| Formula | Symmetry | Case | Functional | Remark | Substitution energy [eV] |
|---|---|---|---|---|---|
| InGa4P3As2 | I-4m2 | Se substituting for As, 1 in 6 | r²SCAN | - | 0.62 |
| AgRhMg5 | P4/mmm | substitutional Ni impurity at the Rh site (NiRh), 1 of 4 replaced | BEEF-vdW | - | 1.00 |
| SrCo2PAs | I4mm | Ir substituting for Co, 1 in 10 | PBEsol | - | 0.15 |
| CoIr2Mn | P4/mmm | substitutional vanadium impurity at the Mn site, 1 of 8 replaced | BEEF-vdW | doubtful: it includes the strain energy of another functional's geometry | -1.09 |
| Zr2IrNi3Si4 | P-4m2 | Ta substituting for Zr, 1 in 8 | LDA | doubtful: it includes the strain energy of another functional's geometry | 1.99 |
| AlGaPAs | Pmm2 | substitutional Zn impurity at the Al site (ZnAl), 1 of 8 replaced | PET-MAD-S 1.6 (machine-learned potential) | - | 0.92 |
| NiIrRa2O6 | Fm-3m | substitutional Au impurity at the Ni site (AuNi), 1 of 4 replaced | r²SCAN | doubtful: the cell's symmetry or starting geometry may have kept it from a lower structure | 3.70 |
| Cu3Ba2O4Br2 | Fmmm | substitutional Sb impurity at the Cu site (SbCu) (site 1 of 2), 1 of 9 replaced | SevenNet-l3i5 (machine-learned potential) | - | -1.54 |
| CaSc2Pt3 | P4/mmm | Co substituting for Pt (14-fold site), 1 in 12 | HSE06 | - | 2.74 |
| Zn3HgS3Te | P3m1 | substitutional P impurity at the S site (PS) (next to 3 Hg and 1 Zn), 1 of 12 replaced | PBEsol | - | 1.04 |
| In2Ga2AsSb3 | Pm | P substituting for Sb (site 3 of 3), 1 in 12 | PBEsol | - | -0.36 |
| Ti4AlSiC2 | P-6m2 | Ta substituting for Ti (site 1 of 2), 1 in 16 | r²SCAN | - | 0.32 |
| tetragonal MoGe2 | - | substitutional Zn impurity at the Ge site (ZnGe), 1 of 18 replaced | LDA | doubtful: it includes the strain energy of another functional's geometry | 0.39 |
| Ag2CO3 | P2_1/m | substitutional Sn impurity at the Ag site (SnAg), 1 of 12 replaced | HSE06 | doubtful: it relaxed to a cell whose proportions differ from the given one's by over 8% | -0.06 |
| Hf3C2Si | P6_3/mmc | substitutional Nb impurity at the Hf site (NbHf) (3-fold site), 1 of 18 replaced | r²SCAN+D3(BJ) | - | 0.66 |
| Cd5S3Se2 | Cm | P substituting for S (site 1 of 2), 1 in 9 | HSE06 | doubtful: it includes the strain energy of another functional's geometry | 2.79 |
| GaCrTa | C2/m | substitutional Mn impurity at the Cr site (MnCr), 1 of 12 replaced | PBEsol | - | -0.24 |
| ZnCd2Mg3Te6 | P-4m2 | substitutional Bi impurity at the Te site (BiTe) (site 2 of 3), 1 of 24 replaced | HSE06 | doubtful: it includes the strain energy of another functional's geometry | 2.61 |
| VHf2N3 | P-3m1 | substitutional Ti impurity at the vanadium site (Ti_V), 1 of 4 replaced | optB88-vdW | doubtful: it includes the strain energy of another functional's geometry | -1.63 |
| PtRu5 | P-62m | substitutional Ir impurity at the Ru site (IrRu) (next to 3 Pt and 9 Ru), 1 of 30 replaced | r²SCAN | - | 0.03 |
| AlGaIn4Sb6 | Pmm2 | substitutional Pb impurity at the In site (PbIn) (site 2 of 4), 1 of 8 replaced | r²SCAN+rVV10 | - | 0.28 |
| Nb3TaAsP3 | Cm | substitutional Sb impurity at the P site (SbP) (site 5 of 6), 1 of 12 replaced | PBEsol | doubtful: it relaxed to a cell whose proportions differ from the given one's by over 8% | 2.56 |
| SnTiTe4 | I-4 | substitutional Sb impurity at the Sn site (SbSn), 1 of 5 replaced | MACE-MPA-0 (machine-learned potential) | - | 0.61 |
| AlIn4N2As3 | Cm | substitutional Cd impurity at the In site (CdIn) (next to 4 As), 1 of 12 replaced | r²SCAN | - | 0.58 |